First-principles data

With an independent-particle absorption spectrum (r2SCAN+rVV10, shifted to HSE06's gap), we obtain for tetragonal AlCuS4Zn2 (I-4) a theoretical height of the onset of absorption above the band gap of 0.08 eV, a birefringence at 589 nm of 0.012 and a refractive index at 589 nm of 2.42.

Calculations on tetragonal hafnium germanate (I4_1/a) (gap: HSE06, wavelength: 589, thickness: 500) with an independent-particle absorption spectrum (r2SCAN+rVV10, shifted to HSE06's gap) yield a theoretical height of the onset of absorption above the band gap of 0.24 eV, a refractive index at 589 nm of 2.03 and a birefringence at 589 nm of 0.050.

With an independent-particle absorption spectrum (r2SCAN, shifted to HSE06's gap), we obtain for Ga4Al2O9 (P-3c1) a theoretical height of the onset of absorption above the band gap of 0.17 eV, a birefringence at 589 nm of 0.025 and a refractive index at 589 nm of 1.87.

With r²SCAN, we obtain for hexagonal lithium niobite (P6_3/mmc) (gap: own, wavelength: 589, thickness: 500) a theoretical height of the onset of absorption above the band gap of 0.00 eV, a theoretical Kane energy of the transition across the least direct gap of 3.06 eV, a refractive index at 589 nm of 3.13 and a birefringence at 589 nm of 1.360.